DFT results

Within r²SCAN, interstitial O in α-quartz SiO2 (space group P3221) (charge -2, C1 symmetry) is found to have a d_min(O–Si) at the defect (72-atom host supercell, 1 k-point) of 1.655 Å and a total spin moment m_spin of 0 μ_B.